* gallium(III) phosphide, O-on-P substitution (OP), charge -1, no free-carrier scattering, 1e20 defects/cm³: r2SCAN + T-matrix and Boltzmann transport (remark: this method missed its lab check on dopants that give free carriers) avg. phonon-defect scattering rate (ΔM only, f = 0.5 THz) 0.00041 ns⁻¹, avg. phonon-defect scattering rate (ΔM only, f = 1 THz) 0.0070 ns⁻¹, avg. phonon-defect scattering rate (ΔM only, f = 1.5 THz) 0.039 ns⁻¹, avg. phonon-defect scattering rate (ΔM only, f = 2 THz) 0.15 ns⁻¹, avg. phonon-defect scattering rate (ΔM only, f = 3 THz) 1.4 ns⁻¹